Ir5Rh4 (space group I4/mmm), (100) face, 8.1 Å thick by r2SCAN → surface energy per unit area 2.8 J/m2
Rb4BeP2 (space group R-3m), (11-20) face, 14.4 Å thick by PET-MAD-S 1.6 (machine-learned potential) → surface energy per unit area 0.3 J/m2
TiTa2NbMo4 (space group R-3m), (11-20) face, 4.5 Å thick by HSE12 (remark: doubtful: it includes the strain energy of another functional's geometry) → surface energy per unit area 2.9 J/m2
La2PtAl (space group R3m), (11-20) face, 11.3 Å thick by r2SCAN → surface energy per unit area 1.1 J/m2